Simulation summary

r²SCAN+D3(BJ) predicts that an isolated sheet of I6Na2U [#148] (1 layer thick) has a magnetic moment of 0.22 μB per atom. HSE predicts that a PPt6Y2(0001) slab [#166] (22.7 Å slab) has a calculated band gap of 0.00 eV. r²SCAN gives a BaCuMnSe3(110) slab [#63] (7.6 Å slab) a surface energy of 0.36 J/m². OFR2 predicts that a neutral B interstitial in WPdNi2Ge2 [P4mm] (24-atom cell, from the pure elements) (remark: doubtful: it includes the strain energy of another functional's geometry) has a formation energy of 0.85 eV. PET-OMat-S (machine-learned potential) predicts that Ag2Cr2MnS6 [#12] has a formation energy of -0.52 eV per atom. N12 gives Ag5Cu [#8] a calculated band gap of 0.00 eV. GGA-PBEsol gives Zn substituting for Au (site 2 of 2) in Ca5Au4In [P4/mmm] (1 in 16) (remark: doubtful) a density of states within about 0.4 eV of the Fermi level of 0.555 states/eV per atom. SevenNet-0 (machine-learned potential) gives niobium incorporated on the scandium sublattice (NbSc) in CoIr2Sc3Sn3 [#189] (1 out of 9) a substitution energy of 1.28 eV. PET-OMAD-S (machine-learned potential) predicts that a neutral rhodium-on-lanthanum antisite (RhLa) in AlLa2Rh3 [#166] (24-atom cell, μ_i = μ_i(pure element)) has a formation energy of 2.64 eV. MS-B86bl gives an isolated sheet of SeTe3Zr2 [#164] (thickness of 3 layers) a work function of 4.90 eV. r²SCAN predicts that hafnium incorporated on the aluminum sublattice (HfAl) in aluminium antimonide (AlSb) (1 out of 27) has a lattice constant a of 6.194 Å, a mean distance from the doped site to its 4 nearest neighbours of 2.788 Å and a change in volume per atom of 0.809 %. GGA-PBEsol gives NiPd5Ti2 [#139] (remark: doubtful: the average over energy may be far from the value at the Fermi level itself, and can even change the other way) a density of states within about 0.4 eV of the Fermi level of 0.847 states/eV per atom. r²SCAN predicts that a neutral Sc-on-Ga antisite in Sc3Rh2PdGa3 [P31m] (27-atom cell) has a density of states within about 0.4 eV of the Fermi level of 0.608 states/eV per atom. r²SCAN gives tellurium incorporated on the selenium sublattice (TeSe) in a sheet of I2Mg2Se (1 out of 9) a lattice constant a of 4.059 Å, a height between the outermost atoms of 6.598 Å, a mean distance from the doped site to its 6 nearest neighbours of 2.917 Å and a change in area per atom of 0.891 %. r²SCAN+D3(BJ) gives a Mg2S4SeZn3(100) slab [#119] (7.8 Å slab) an electron affinity of 3.32 eV. HSE predicts that a slab cut parallel to the (101) plane of trimanganese dinitride (Mn3N2) (≈11-Å-thick layer) (remark: not the ground state; doubtful) has a work function of 3.47 eV.